OH-terminated amorphous HfO<sub>2</sub> (6.7 OH nm⁻²), reaction O-H* + HfCl4 → O-HfCl3* + HCl at a full inhibitor layer of butyltrihydroxysilane (bound by Si(nBu)(OH)3 + OH* → SiC4H11O3* + H2O; 4.2 per nm²), less one molecule per cell,, in-plane cell area 1.19 nm² / rev-vdW-DF2//r2SCAN+rVV10 (remark: not checked against measurements; from a constrained structure, not a true saddle; one patch of a glass that a learned potential made; the reference layer relaxed to a lower form) / E<sub>TS</sub> relative to the separated reactants -0.08 eV / transition-state energy relative to the adsorbed state 1.28 eV / ΔE<sub>TS</sub>, inhibited minus uninhibited surface, each at its best site 1.24 eV
amorphous SiO2 with 4.1 OH per nm², reaction O-[C6H15Si]* + Ru(EtCp)2 → O-Ru(EtCp)* + [C6H15Si]EtCp (Ru(EtCp)2 = bis(ethylcyclopentadienyl)ruthenium) at a full inhibitor layer of (tert-butyl)(dimethylamino)dimethylsilane (bound by SiMe2(tBu)(NMe2) + H* → SiC6H15* + C2H7N; 2.1 per nm²), 1.45 nm² cell, gas at 10 Pa / transition-state theory on HSE06-D3(BJ)//r2SCAN+rVV10 (remark: not checked against measurements; from a constrained structure, not a true saddle; one patch of a glass that a learned potential made; the slab has a lower form; with estimated vibrations) / log10 of the first-order rate constant for reaction of the adsorbed species, in s⁻¹, at 250 °C -51.4